1. AlAgBaAs2 in Cccm: DFT-HSE06 calculated band gap 0.85 eV